Simulation summary

According to r2SCAN, Fe3Ni4Ga (I4/mmm) has a calculated bandgap energy of 0.00 eV. At the HSE06 level, monoclinic scandium oxide fluoride shows a calculated bandgap energy of 6.40 eV. At the r2SCAN0 level, LaMoO4 (C2/c) shows a calculated bandgap energy of 2.50 eV. According to HSE06, Bi2O2(SO4) (C2/c) has a calculated bandgap energy of 4.03 eV. According to HSE06, Ca7Hf(BO3)6 (R-3) has a calculated bandgap energy of 6.31 eV. According to r2SCAN, HfP2 (hafnium diphosphide) (Pnma) has a calculated bandgap energy of 0.00 eV. According to HSE06, Na2GeO3 (sodium metagermanate) (Cmc21) has a calculated bandgap energy of 4.92 eV. At the GW (G0W0 from HSE06) level, LiLa4CuO8 (Cmmm) shows a calculated bandgap energy of 3.43 eV.